Simulation summary

compound; symmetry; system; functional; remark; result
AuLaBaSeS₂; Cmcm, No. 63; V(Se), under the most favorable growth conditions for the defect; r2SCAN+rVV10 with HSE06 band edges; further charges may be stable; formation energy with Fermi level in mid gap 2.11 eV
Ir₂SrBa₃O₉; C2/c, No. 15; (110) facet, terminated by a half-occupied layer of Ba₂Sr₂ over O; DFT-r2SCAN; -; moment within spheres of topmost atoms (Ir) 0.40 μB
cubic Y₂O₃; Ia-3, No. 206; (Si(Y)–V(O)) defect complex; DFT-HSE06; -; "net spin moment (charge +3) 0 μB; net spin moment (charge +2) 1 μB; net spin moment (charge +1) 0 μB; net spin moment (charge -1) 0 μB; net spin moment (charge -3) 0 μB"
cubic V₃Si; -; (111) facet, terminated by a half-occupied layer of V over Si; DFT-r2SCAN; -; outer atoms move out from slab middle (V) -0.13 Å
BiTaO4; Pnna; neutral Ta vacancy, Ta-rich; DFT-r2SCAN; -; unrelaxed formation energy 20.57 eV
GdAl₀.₆₂₅V₀.₃₇₅O₃; Pnma, No. 62; configurationally random alloy; DFT-HSE06; -; calculated band gap 2.76 eV
L10 AlTi; -; silicon dissolved at low concentration; DFT-r2SCAN; it replaces Al; "heat of solution at saturation 0.68 eV; change of volume -4.7 Å³ per solute atom"
Sc₇Ge₂Te₂; Imm2, No. 44; (011) facet, terminated by Sc over Sc and Te; DFT-r2SCAN; -; "mean surface energy 0.88 J/m²; mean tensile surface stress averaged over directions 0.8 N/m"
Ga₄PdRhSr₂; Amm2, No. 38; (100) facet, terminated by a half-occupied layer of Ga over SrPd; DFT-r2SCAN; -; work function 3.35 eV
Tl3SbS4; P-1; (001) surface, ending in Tl over S; r2SCAN+rVV10; -; surface energy 0.31 J/m²
InAuZr; F-43m, No. 216; (311) facet, terminated by In over Zr; DFT-r2SCAN; -; work function 3.94 eV
IrCo₃Zr₂; R-3m, No. 166; (01-12) facet, terminated by Zr over CoIr; DFT-r2SCAN; -; work function 3.47 eV
AgIn2PSe2; I-4m2; P vacancy, in the growth that favours it most; r2SCAN+rVV10 with HSE06 band edges; further charges may be stable; "formation energy with Fermi level at valence band top (charge +1) 1.80 eV; formation energy with Fermi level at valence band top (charge -1) 3.31 eV; formation energy with Fermi level at valence band top (charge -2) 4.50 eV; formation energy with Fermi level at valence band top (charge -3) 5.97 eV"
beta-AlGaO₃; -; Cr(Ga); r2SCAN with HSE06 band edges; -; emission width at 300 K (hole capture at charge 0) 0.77 eV
C₁₆H₁₂CoN₆S₂; C2/c, No. 15; (201) facet, terminated by H over S (out of C₂HNS), H (out of C₂HNS), C (out of CH), C₂H, H (out of CHN), a half-occupied layer of H₂N₂, CN (out of CHN), C, H (out of CH), C, H, C₂NS (out of C₂HNS), Co, C₂HN (out of C₂HNS) and C; r2SCAN+rVV10; -; "filled surface states above valence top 0.32 eV; tensile surface stress averaged over directions 0.1 N/m"
wurtzite-stannite HgCu₂SiSe₄; -; (230) facet, terminated by a half-occupied layer of Cu₄Hg₂Si₂Se₆ over Se, from the bulk band edges; DFT-r2SCAN; -; electron affinity 4.70 eV